gas-phase reaction GeCl4 + H2S → GeCl3(SH) + HCl by transition-state theory on ωB97M(2)//PBE0-D3(BJ) (remark: not checked against measurements; the barrier from the reactants' complex may be much higher) -> log10 of the rate per molecule in s⁻¹ under 100 Pa of the co-reactant (200 °C) -12.4, log10 of the rate per molecule in s⁻¹ under 100 Pa of the co-reactant (300 °C) -9.7, log10 of the rate per molecule in s⁻¹ under 100 Pa of the co-reactant (400 °C) -7.8